{"formula": "single Ni atom on freestanding monolayer 1H-MoS2 with a V_Mo defect", "case": "relaxed adsorption geometry", "xc": "r²SCAN+rVV10", "remark": "this method missed its lab check", "distance of the atom from the monolayer mid-plane [Å]": 0.22}
{"formula": "one rhodium atom on an unsupported 1H-MoSe2 monolayer with two neighbouring columns of selenium removed", "case": "relaxed adsorption geometry", "xc": "r²SCAN+rVV10", "remark": "this method missed its lab check", "distance of the atom from the monolayer mid-plane [Å]": 1.28}
{"formula": "one Pd atom on free-standing monolayer 1H-MoS2 with a 21.8° tilt boundary of pentagons and heptagons, with S-S bonds", "case": "where it lands", "xc": "r²SCAN+rVV10", "remark": "this method missed its lab check", "distance of the atom from the monolayer mid-plane [Å]": 1.20}
{"formula": "one Cr atom on free-standing graphene with a divacancy whose 4 rim atoms are replaced by O", "case": "where it lands", "xc": "r²SCAN+rVV10", "remark": "this method missed its lab check", "distance of the atom from the monolayer mid-plane [Å]": 1.18}
{"formula": "atomic oxygen (one atom) on a freestanding monolayer h-BN nanosheet with a single B-site vacancy", "case": "at the maximum of the minimum-energy path through the sheet", "xc": "r²SCAN+rVV10", "remark": "a lower path may be missing", "guest–midplane distance [Å]": 0.08, "Bader effective charge of O [e]": -0.38, "magnetic moment in the PAW sphere of O [μB]": 0.05, "minimum O(guest)–N(sheet) distance [Å]": 1.44, "maximum displacement magnitude u_max among sheet atoms [Å]": 1.12, "sheet deformation energy [eV]": 0.51}
{"formula": "single Rh atom on freestanding 1T-PtS2 monolayer with two S vacancies at nearest sites on opposite faces", "case": "at the first-order saddle point of the penetration path", "xc": "r²SCAN+rVV10", "distance of the atom from the monolayer mid-plane [Å]": 0.87, "Q_B(Rh) [e]": 0.25, "Hirshfeld-partitioned spin magnetization on Rh [Bohr magnetons]": 0.56, "M_tot [Bohr magnetons]": 1, "shortest Rh-S distance [Å]": 2.27, "shortest Rh-Pt distance [Å]": 2.52}
{"formula": "one Co atom on defect-free freestanding single-layer InSe", "case": "at the first-order saddle point of the penetration path", "xc": "r²SCAN+rVV10", "distance of the atom from the monolayer mid-plane [Å]": 1.72, "Q_B(Co) [e]": 0.21, "Hirshfeld-partitioned spin magnetization on Co [Bohr magnetons]": 1.36, "M_tot [Bohr magnetons]": 1, "shortest Co-In distance [Å]": 2.41, "shortest Co-Se distance [Å]": 2.46}
{"formula": "one Al atom on free-standing monolayer h-BN with a four-atom hole (one N and its three neighbours) whose 6 rim atoms each carry one H", "case": "where it lands", "xc": "r²SCAN+rVV10", "remark": "this method missed its lab check", "distance of the atom from the monolayer mid-plane [Å]": 2.58}
{"formula": "one Na atom on free-standing pristine monolayer 1H-MoTe2", "case": "where it lands", "xc": "r²SCAN+rVV10", "remark": "this method missed its lab check", "distance of the atom from the monolayer mid-plane [Å]": 4.03}
{"formula": "one Au atom on free-standing monolayer 1T-TiS2 with two S vacancies, one in each face and as close as they can be", "case": "at the transition state for passing through", "xc": "r²SCAN+rVV10", "distance of the atom from the monolayer mid-plane [Å]": 0.14, "Q_B(Au) [e]": -0.51, "shortest Au-Ti distance [Å]": 2.46, "shortest Au-S distance [Å]": 2.59, "deformation energy of the sheet [eV]": 0.69}
{"formula": "one V atom on suspended graphene with a tetravacancy of one C and its three nearest neighbours, mono-H-terminated at all 6 rim atoms", "case": "relaxed adsorption geometry", "xc": "r²SCAN+rVV10", "remark": "this method missed its lab check", "distance of the atom from the monolayer mid-plane [Å]": 1.32}
{"formula": "one Au atom on free-standing pristine monolayer 1T-PtSe2", "case": "at the transition state for passing through", "xc": "r²SCAN+rVV10", "distance of the atom from the monolayer mid-plane [Å]": 0.48, "Q_B(Au) [e]": 0.10, "Hirshfeld-partitioned spin magnetization on Au [Bohr magnetons]": 0.03, "M_tot [Bohr magnetons]": 1, "shortest Au-Se distance [Å]": 2.41, "shortest Au-Pt distance [Å]": 2.49}
{"formula": "single K atom on freestanding 1T-TiS2 monolayer with two S vacancies at nearest sites on opposite faces", "case": "at the first-order saddle point of the penetration path", "xc": "r²SCAN+rVV10", "distance of the atom from the monolayer mid-plane [Å]": 0.09, "Q_B(K) [e]": 0.78, "Hirshfeld-partitioned spin magnetization on K [Bohr magnetons]": 0.01, "M_tot [Bohr magnetons]": 5, "shortest K-S distance [Å]": 2.91, "shortest K-Ti distance [Å]": 3.10}
{"formula": "one Y atom on free-standing graphene with a divacancy whose 4 rim atoms are alternately substituted by N and O", "case": "relaxed adsorption geometry", "xc": "r²SCAN+rVV10", "remark": "this method missed its lab check", "distance of the atom from the monolayer mid-plane [Å]": 0.73}
{"formula": "one He atom on suspended graphene with a hexagonal hexavacancy whose 6 edge carbons are substituted with O", "case": "at the equilibrium physisorption geometry", "xc": "r²SCAN+rVV10", "guest–midplane distance [Å]": 1.75, "in-plane distance from the defect centre [Å]": 0.04, "Bader effective charge of He [e]": 0.00, "minimum He(guest)–O(sheet) distance [Å]": 3.28, "maximum displacement magnitude u_max among sheet atoms [Å]": 0.00, "net spin magnetisation [Bohr magnetons]": 0.00}
{"formula": "single Pb atom on unsupported single-vacancy (SV) graphene, one C removed and the 3 vacancy-edge atoms exchanged for N", "case": "relaxed adsorption geometry", "xc": "r²SCAN+rVV10", "remark": "this method missed its lab check", "distance of the atom from the monolayer mid-plane [Å]": 1.76}
{"formula": "one Au atom on free-standing monolayer h-BN with a four-atom hole (one N and its three neighbours) whose 6 rim atoms are replaced by O", "case": "at the transition state for passing through", "xc": "r²SCAN+rVV10", "distance of the atom from the monolayer mid-plane [Å]": 0.02, "Q_B(Au) [e]": 0.01, "Hirshfeld-partitioned spin magnetization on Au [Bohr magnetons]": 0.65, "M_tot [Bohr magnetons]": 1, "shortest Au-O distance [Å]": 2.61, "shortest Au-B distance [Å]": 2.96}
{"formula": "one Pd atom on a perfect, vacancy-free 1T-HfSe2 ML sheet (freestanding)", "case": "at the first-order saddle point of the penetration path", "xc": "r²SCAN+rVV10", "distance of the atom from the monolayer mid-plane [Å]": 0.11, "Q_B(Pd) [e]": -0.37, "Hirshfeld-partitioned spin magnetization on Pd [Bohr magnetons]": 0.00, "M_tot [Bohr magnetons]": 0, "shortest Pd-Se distance [Å]": 2.45, "shortest Pd-Hf distance [Å]": 2.50}
{"formula": "one Zn atom on free-standing graphene with a six-atom hole (one ring) whose 6 rim atoms are replaced by N", "case": "where it lands", "xc": "r²SCAN+rVV10", "remark": "this method missed its lab check", "distance of the atom from the monolayer mid-plane [Å]": 0.00}
{"formula": "one Zr atom on free-standing pristine monolayer 1T-PtS2", "case": "at its deepest site", "xc": "r²SCAN+rVV10", "distance of the atom from the monolayer mid-plane [Å]": 0.34, "Q_B(Zr) [e]": 2.10, "Hirshfeld-partitioned spin magnetization on Zr [Bohr magnetons]": 0.00, "M_tot [Bohr magnetons]": 0, "shortest Zr-S distance [Å]": 2.45, "shortest Zr-Pt distance [Å]": 2.53}
{"formula": "single Pt atom on freestanding graphene with a divacancy reconstructed into three pentagons and three heptagons", "case": "at the first-order saddle point of the penetration path", "xc": "r²SCAN+rVV10", "distance of the atom from the monolayer mid-plane [Å]": 0.30, "Q_B(Pt) [e]": 0.57, "Hirshfeld-partitioned spin magnetization on Pt [Bohr magnetons]": 0.00, "M_tot [Bohr magnetons]": 0, "shortest Pt-C distance [Å]": 1.95, "deformation energy of the sheet [eV]": 9.61}
{"formula": "Ag single atom on defective free-standing 1H-WSe2 monolayer with a seven-atom vacancy (1 W + its 6 Se neighbours)", "case": "relaxed adsorption geometry", "xc": "r²SCAN+rVV10", "remark": "this method missed its lab check", "distance of the atom from the monolayer mid-plane [Å]": 0.00}
{"formula": "one Ir adatom on free-standing monolayer 1H-MoS2 with a 21.8° pentagon-heptagon tilt boundary containing S-S bonds", "case": "at the global minimum of the potential energy surface", "xc": "r²SCAN+rVV10", "distance of the atom from the monolayer mid-plane [Å]": 0.00, "Q_B(Ir) [e]": 0.01, "Hirshfeld-partitioned spin magnetization on Ir [Bohr magnetons]": 0.00, "M_tot [Bohr magnetons]": 1, "shortest Ir-S distance [Å]": 2.28, "shortest Ir-Mo distance [Å]": 2.69}
{"formula": "one K atom on free-standing pristine monolayer h-BN", "case": "where it lands", "xc": "r²SCAN+rVV10", "remark": "this method missed its lab check", "distance of the atom from the monolayer mid-plane [Å]": 3.25}